First-principles data

When Nb2O5 (phase not stated) is measured, the electron affinity is 4.33 eV. According to GGA-PBEsol, the (010) surface of Nb2O5 (Pmmn) (19.3 Å film) has an electron affinity of 4.72 eV.
At the GGA-PBE level, the (010) surface of hafnium titanate (Pc) (14.7 Å thick) shows an electron affinity of 4.62 eV.
In experiments on SnS2 (P-3m1), the electron affinity is 4.16 eV (single crystal, 300 K, slight surface contamination, possible band bending, XPS and IPES). According to HSE, a sheet of 2H-SnS2 (P-3m1) (1 layer) has an electron affinity of 4.93 eV.
In experiments on ZrO2 (phase not stated), the electron affinity is 2.5 eV. According to GGA-PBEsol, the (100) surface of zirconia (P42/nmc) (5.4 Å thick) has an electron affinity of 2.16 eV.